First-principles data

TiIr7 [Fm-3m], Au substituting for Ir (next to 10 Ir and 2 Ti), 1 in 28 by r²SCAN → unit-cell parameter a 7.710 Å, avg. dopant–NN distance (12 neighbors) 2.767 Å, relative change in mean atomic volume 0.634 %
calcium vanadium oxide Ca6VO8 [I4/mmm, #139] by GGA-PBEsol → unit-cell parameter a 6.599 Å, c lattice constant 9.333 Å